Computed values

We ran r²SCAN on rhombohedral La₃Hf₄N₈ [R3̄m] and found that its volumetric mass density is 9.30 g/cc, its ΔE vs. competing phases is 99 meV/atom, its E_coh is 6.75 eV atom⁻¹ and its total DOS at the Fermi energy is 0.13 per eV per atom.
We ran r²SCAN on the (130) surface of Y3Ni2RhSb3 [Imm2] (no spin) and found that its surface energy per unit area is 1.18 J m-2.
When rhombohedral Cu₃O₂ [R3̄m] is calculated with r²SCAN, the largest atomic magnetic moment is 0.25 Bohr magnetons, the μ_0M_s is 0.18 T, the spin polarization ratio at the Fermi energy (absolute value) is 16 % and the FM stabilisation energy against the most favourable competing order is 13 meV per magnetic atom.
When triclinic FeGa₇(BAs₄O₁₆)(AsO₄)₅ [P1] is calculated with r2SCAN+U, the bulk modulus K is 40 GPa.
We ran HSE06 on KBaBi(BO3)2 [C2/m] and found that its calculated lowest direct bandgap is 4.31 eV.
We ran r²SCAN on Pd12Cu3Sb4 [P63/m] and found that its bulk modulus K is 148 GPa.
We ran r2SCAN+rVV10 on trigonal Pb₂CdS₃ [P3̄m1] and found that its volumetric mass density is 7.18 g/cc, its ΔE vs. competing phases is 30 meV/atom and its E_coh is 3.47 eV atom⁻¹.
We ran r²SCAN on rhombohedral PdSe [R3m] and found that its magnetic moment is 0.00 Bohr magnetons per atom.
When orthorhombic MnTiO₄ [Cmmm] is calculated with r2SCAN+U, the bulk modulus K is 240 GPa.
When the (110) L21 Pd₂MnIn surface is calculated with PET-MAD, on structures that it relaxed and DFT didn't (remark: on (110)), the MLIP activation barrier Ea for H₂ dissociation from the gas phase at MLIP-optimized geometries is 0.00 eV.
We ran DD-RSH-CAM on calcite-type ScBO₃ and found that its calculated Eg is 8.38 eV.
We ran r2SCAN+D4 on monoclinic Rh₂BiSb [P2₁/m] and found that its bulk modulus K is 136 GPa.